Computed values

Formula	Symmetry	System	Method	Result
MoReTe4	No. 187	-	SCAN	calculated band gap 0.00 eV
Mo2Te3S	-	sheet	HSE06	calculated band gap 1.61 eV
marcasite-type OsP2	-	-	PBE	lowest optical phonon at the zone centre (negative if imaginary) 152.0 cm⁻¹
SrZn2Ge2	No. 139	under 0.5 GPa	r2SCAN	change in volume -0.753 %